Calculated properties

Formula; Space group; Case; Method; Remark; Result
interstitial H near the interface of amorphous HfO2 on amorphous In2O3; -; 0.9 Å into the amorphous HfO2 from interface 2, bonded to 1 O at charge +1, bonded to 2 In at charge -1; hybrid DFT (HSE06); one site in one model; "M_tot (spin) for charge state -1 0.00 μ_B; minimum bond length at the H atom (H–In bond), charge state -1 1.879 Å; IAO charge of the H atom, charge state -1 -0.19 e"
gaseous TaF5(OH2); -; -; PBE0-D3(BJ); -; "μ 4.21 D; HOMO energy, E_HOMO -11.33 eV; theoretical HOMO–LUMO gap 9.54 eV; ZPE correction to the electronic energy 96.3 kJ/mol; standard entropy S° at 298 K 409 J/(mol K); strongest IR band position (harmonic) 652 1/cm"
hafnon (HfSiO4); -; nitrogen on the oxygen site complexed with hydrogen in an interstitial position, charge +1, spin 1/2, about C1 symmetry, nucleus: Si with 3 O at 1.60 to 1.61 Å and 1 N at 1.75 Å, 1.75 Å from the atom with the most spin; hybrid DFT (HSE06); "this charge is never the stable one; the isotropic part lacks core polarization"; "eigenvalue of A(²⁹Si) closest to zero 27.8 MHz; ²⁹Si hyperfine parameter A_2 (principal values ordered by magnitude) 28.5 MHz; ²⁹Si A-tensor eigenvalue of greatest magnitude 29.0 MHz"
beta-Si3N4; P63/m; Al on Si's site next to C on Si's site, charge 0, spin 1/2, about C1 symmetry, nucleus: C with 3 N at 1.35 to 1.41 Å, part of the defect, 2.58 Å from the atom with the most spin; PBEsol on HSE06 geometries; -; "¹³C Fermi contact term a 0.08 MHz; dipolar part of the ¹³C hyperfine interaction, (A∥ − A_iso)/2 0.63 MHz; spin density integrated over the atom's Voronoi cell -0.001 electrons"
clean monoclinic HfO2(001) surface; -; "surface Hf atom (bonded to 6 O; 0.9 Å below the adsorbate-free surface's top heavy atom) beside reacted SiMe3Cl (split into C3H9Si (on O) and Cl (on Hf)), surface coverage 0.95 nm⁻²"; HSE06 ΔSCF on r2SCAN+rVV10 geometries; "its lab check passed, but had no case like this; the surface is metastable, as it has a lower form; its calibration, in a metal, may not carry over; other products may be lower; less sure for a transition metal in a compound"; BE(Hf 4f7/2) relative to E_vac of the surface prior to adsorption (single-line experimental calibration) 22.12 eV
Ir(C2H4)2(acac)/Ir(111); -; acac: acetylacetonate; rev-vdW-DF2; this method missed its lab check; "adsorption energy E_ads (negative = bound) -2.49 eV; formation energy taking Ir(s), CH4(g), H2O(g) and H2(g) as the reference states 8.03 eV"
ferroelectric orthorhombic ZrO2; -; gallium on the zirconium site, Δμ_i = 0 for all elements, relative to the elemental phases; r2SCAN with HSE06 band edges; not checked against measurements; "formation energy with the Fermi level at midgap 6.16 eV; energetically most favorable charge state, Fermi level halfway between VBM and CBM -1 e"
bare alpha-Al2O3 (0001); -; C atom (bonded to 3 C and Pt) of intact adsorbed Pt(MeCp)Me3, surface coverage 0.73 nm⁻²; HSE06 ΔSCF on r2SCAN+rVV10 geometries; its lab check passed, but had no case like this; BE(C 1s) relative to E_vac of the surface prior to adsorption (single-line experimental calibration) 290.73 eV
an isolated pair of neutral Kr and Bi atoms; -; lowest electronic state found, relative to the separate atoms; scalar-relativistic CCSD(T); not checked against measurements; E_int at R = 1 Å 282.1 eV
Rh; Fm-3m, cubic; Ti_Rh at the (111) CTB; PBEsol on r2SCAN geometries; not checked against measurements; "E_seg at the site nearest the fault plane, negative for binding -0.068 eV; ΔE_seg (most favorable site near the fault, negative = segregation favored) -0.112 eV"
CH4O3S in an aqueous medium; -; "singlet, protonated at sulfuryl O; ligand, in any protonation state: methanesulfonate"; ωB97M-V/SMD//B3LYP-D4 with no outer waters; -; "orbital energy of the HOMO -11.734 eV; LUMO level (possibly a diffuse orbital) 0.897 eV; solvation free energy (continuum model) -60.9 kJ/mol; molecular dipole moment 6.60 D"
zinc-blende AlP; F-43m, cubic; carbon on the phosphorus site, charge state -1, free-carrier scattering neglected; HSE06 (partly with r2SCAN force constants) + T-matrix and Boltzmann transport; "the same calculation in r2SCAN missed its lab check on dopants that give free carriers; the defect's scattering is probably a little low"; "defect concentration n_d that lowers κ_L by 10% at 300 K 1.7e+19 cm⁻³; defect concentration n_d that lowers κ_L by 50% at 300 K 3.1e+20 cm⁻³"
AlMe3 adsorbed on α-quartz SiO2(0001) with 9.7 F per nm²; -; coverage 0.70 per nm², intact; RPA@PBEsol//r2SCAN+rVV10; "not checked against measurements; counts from the monomer, though the vapour can be largely dimers; at best metastable, as a reacted form is lower in r2SCAN+rVV10"; adsorption energy (negative if bound) -0.30 eV
[SbF5]²⁻(aq); -; distorted square-pyramidal geometry, singlet state; B3LYP-D4/C-PCM with no outer waters; -; highest harmonic frequency 474 1/cm
SiH* → H* + Si* on F-precovered Ru(0001) (11.8 F/nm²); -; 1.02 nm² of surface per periodic cell; rev-vdW-DF2; "not checked against measurements; an adsorbed state may be short-lived"; surface reaction energy ΔE, each adsorbate in its own cell 0.36 eV
AlN with 8.33% cation-site Lu doping in the layered-hexagonal (h-BN-type) phase, layers held planar; -; Al44Lu4N48 SQS supercell, one configuration, coherent with wurtzite (0001) at +3% biaxial strain; DFT (LDA); not checked against measurements; "a-axis lattice constant 3.234 Å; lattice parameter c 4.280 Å"